{"formula": "an N dangling bond (backed by two Si) near the interface of Si3N4 on the polar faces of GaN", "case": "1.8 Å into the amorphous Si3N4 from interface 2, the N face, (000-1), of GaN against Si3N4, total charge +1, reaction: among the atoms of N-H + H on an anion, a step that breaks N-H, N-Si and N-H and forms N-H, N-Si and N-H", "xc": "HSE06", "remark": "one path at one site in one model; a more direct path may be much lower; more than one step, with one saddle converged; not checked against measurements", "energy of the transition structure minus the summed energies of a lone neutral dangling bond, a gas-phase H₂ molecule and a hole at the GaN VB maximum [eV]": -3.09}